First-principles data

TlPrS2 (R-3m) was studied in MACE-MPA-0 (machine-learned potential), where its G$_H$ equals 21.48 GPa, its VRH Young's modulus equals 54.10 GPa, its C$_{11}$ equals 72.44 GPa, its C$_{12}$ equals 20.61 GPa, its C$_{13}$ equals 22.59 GPa and its C$_{33}$ equals 61.70 GPa.

AsAlNSb (No. 156) (on the lattice of InAlNSb) was studied in r²SCAN, where its mean distance to the closest neighbouring atom equals 2.168 Å and its mean distance d$_{avg}$ of the 3 nearest atoms from the As site equals 2.277 Å.